Calculated properties

Crystal, System, Method, Remark, Result
amorphous indium gallium oxide with an atomic In:Ga ratio of 3:1, "In atom (bonded to 5 O; to 6 O without the defect; 2.33 Å from the defect) at an O vacancy (charge +2; the missing O was bonded to 3 In and 1 Ga; nearest metals In at 2.2 Å, Ga at 2.2 Å, In at 2.3 Å, In at 2.5 Å and In at 3.3 Å)", HSE06 on r²SCAN geometries, "such values missed their lab check, which had only other elements; a learned potential made the glass; the structure isn't a minimum in HSE06; the sign means little, as η is near 1", quadrupole coupling C_Q of ¹¹⁵In -188 MHz
amorphous indium gallium oxide with an atomic In:Ga ratio of 2:1, "In atom (bonded to 5 O; 2.59 Å from the defect) at an O vacancy holding one H (charge -1; as H on metal; the missing O was bonded to 2 In and 1 Ga; nearest metals In at 1.6 Å, Ga at 1.8 Å, In at 2.2 Å, In at 3.5 Å and In at 3.5 Å)", HSE06 on r²SCAN geometries, "such values missed their lab check, which had only other elements; a learned potential made the glass; it may ionize in a larger cell; metals trap two of the electrons, and in HSE06 such forms are almost never as stable as charge +1", quadrupole coupling C_Q of ¹¹⁵In -309 MHz
In2O3 in the amorphous state, "In atom (bonded to 6 O and 1 H; to 6 O without the defect; 2.23 Å from the defect) at interstitial H (charge -1; as H on metal; nearest metals In at 1.7 Å, In at 2.2 Å, In at 2.6 Å, In at 2.8 Å and In at 2.9 Å)", HSE06 on r²SCAN geometries, "such values missed their lab check, which had only other elements; a learned potential made the glass; usually not the lowest form at this charge", quadrupole coupling C_Q of ¹¹⁵In 239 MHz
amorphous In-Zn oxide (In:Zn = 5:1), "In atom (bonded to 4 O; 3.16 Å from the defect) at two interstitial H from a split H2 (charge 0; as one H on metal and a hydroxyl; the metals nearest to either H are In at 1.8 Å, Zn at 2.3 Å, Zn at 2.4 Å, In at 2.8 Å and In at 2.8 Å)", r²SCAN, "such values missed their lab check, which had only other elements; a learned potential made the glass", quadrupole coupling C_Q of ¹¹⁵In 297 MHz; field-gradient asymmetry η 0.86
amorphous oxide with a metal composition of In:Ga:Zn = 5:1:6, "In atom (bonded to 5 O; 3.72 Å from the defect) at an O vacancy holding one H (charge -1; as H on metal; the missing O was bonded to 2 In and 1 Ga; nearest metals Ga at 1.6 Å, In at 1.7 Å, In at 2.4 Å, Zn at 3.3 Å and Zn at 3.7 Å)", r²SCAN, "such values missed their lab check, which had only other elements; a learned potential made the glass; it may ionize in a larger cell; metals trap two of the electrons, and in HSE06 such forms are almost never as stable as charge +1; the sign means little, as η is near 1", quadrupole coupling C_Q of ¹¹⁵In 403 MHz; field-gradient asymmetry η 0.90
amorphous In-Ga-Zn oxide (In:Ga:Zn = 3:1:1), "In atom (bonded to 5 O; 2.62 Å from the defect) at interstitial H (charge +1; as a hydroxyl; nearest metals Zn at 2.4 Å, In at 2.6 Å, In at 2.7 Å, In at 2.8 Å and In at 3.4 Å)", r²SCAN, "such values missed their lab check, which had only other elements; a learned potential made the glass", quadrupole coupling C_Q of ¹¹⁵In -272 MHz; field-gradient asymmetry η 0.35